Simulation summary

[ωB97M-V//ωB97X-D3(BJ)] gaseous SiH2(OtBu), name: (tert-butoxo)dihydridosilicon: Si 3p weight in the hole orbital created by vertical ionization = 58 %, O 2p weight in the hole orbital created by vertical ionization = 14 %, Si 3s weight in the hole orbital created by vertical ionization = 13 %, H 1s weight in the hole orbital created by vertical ionization = 10 %, r.m.s. radius of the orbital that loses an electron on vertical ionisation = 1.7 angstrom
[ωB97M-V//ωB97X-D3(BJ)] gaseous SiH(NHtBu), name: (tert-butylamido)hydridosilicon: Si 3p weight in the hole orbital created by vertical ionization = 50 %, Si 3s weight in the hole orbital created by vertical ionization = 28 %, H 1s weight in the hole orbital created by vertical ionization = 16 %, r.m.s. radius of the orbital that loses an electron on vertical ionisation = 1.6 angstrom
[ωB97M-V//ωB97X-D3(BJ)] gaseous Si(OMe)2(OtBu), name: (tert-butoxo)dimethoxosilicon: Si 3p weight in the hole orbital created by vertical ionization = 30 %, O 2p weight in the hole orbital created by vertical ionization = 29 %, Si 3s weight in the hole orbital created by vertical ionization = 27 %, C 2p weight in the hole orbital created by vertical ionization = 4 %, contribution from outside the free atoms' occupied shells to the orbital emptied by vertical ionisation = 6 %, r.m.s. radius of the orbital that loses an electron on vertical ionisation = 1.7 angstrom
[ωB97M-V//ωB97X-D3(BJ)] gaseous SiMe(NCO), name: (isocyanato)(methyl)silicon: Si 3p weight in the hole orbital created by vertical ionization = 37 %, Si 3s weight in the hole orbital created by vertical ionization = 26 %, C 2p weight in the hole orbital created by vertical ionization = 16 %, N 2p weight in the hole orbital created by vertical ionization = 8 %, O 2p weight in the hole orbital created by vertical ionization = 4 %, r.m.s. radius of the orbital that loses an electron on vertical ionisation = 1.9 angstrom
[ωB97M-V//ωB97X-D3(BJ)] gaseous Si(O)Me, name: methyloxosilicon: Si 3p weight in the hole orbital created by vertical ionization = 27 %, Si 3s weight in the hole orbital created by vertical ionization = 25 %, O 2p weight in the hole orbital created by vertical ionization = 23 %, C 2p weight in the hole orbital created by vertical ionization = 13 %, contribution from outside the free atoms' occupied shells to the orbital emptied by vertical ionisation = 6 %, r.m.s. radius of the orbital that loses an electron on vertical ionisation = 1.7 angstrom
[ωB97M-V//ωB97X-D3(BJ)] gaseous SiHF2, name: difluorosilyl radical: Si 3p weight in the hole orbital created by vertical ionization = 46 %, Si 3s weight in the hole orbital created by vertical ionization = 23 %, F 2p weight in the hole orbital created by vertical ionization = 14 %, H 1s weight in the hole orbital created by vertical ionization = 11 %, contribution from outside the free atoms' occupied shells to the orbital emptied by vertical ionisation = 6 %, r.m.s. radius of the orbital that loses an electron on vertical ionisation = 1.5 angstrom
[ωB97M-V//ωB97X-D3(BJ)] gaseous SiMe2(SiH3), name: dimethyl(silyl)silicon: Si 3p weight in the hole orbital created by vertical ionization = 73 %, H 1s weight in the hole orbital created by vertical ionization = 12 %, Si 3s weight in the hole orbital created by vertical ionization = 8 %, r.m.s. radius of the orbital that loses an electron on vertical ionisation = 1.8 angstrom
[ωB97M-V//ωB97X-D3(BJ)] gaseous Si2H6, name: disilane: Si 3p weight in the hole orbital created by vertical ionization = 69 %, H 1s weight in the hole orbital created by vertical ionization = 24 %, contribution from outside the free atoms' occupied shells to the orbital emptied by vertical ionisation = 6 %, r.m.s. radius of the orbital that loses an electron on vertical ionisation = 1.8 angstrom
[ωB97M-V//ωB97X-D3(BJ)] gaseous SiI(OMe)2, name: iododimethoxosilicon: Si 3p weight in the hole orbital created by vertical ionization = 29 %, Si 3s weight in the hole orbital created by vertical ionization = 24 %, I 5p weight in the hole orbital created by vertical ionization = 22 %, O 2p weight in the hole orbital created by vertical ionization = 18 %, contribution from outside the free atoms' occupied shells to the orbital emptied by vertical ionisation = 5 %, r.m.s. radius of the orbital that loses an electron on vertical ionisation = 2.0 angstrom
[ωB97M-V//ωB97X-D3(BJ)] gaseous SiMe(NEt2), name: (diethylamido)(methyl)silicon: Si 3p weight in the hole orbital created by vertical ionization = 47 %, Si 3s weight in the hole orbital created by vertical ionization = 28 %, C 2p weight in the hole orbital created by vertical ionization = 14 %, H 1s weight in the hole orbital created by vertical ionization = 4 %, r.m.s. radius of the orbital that loses an electron on vertical ionisation = 1.7 angstrom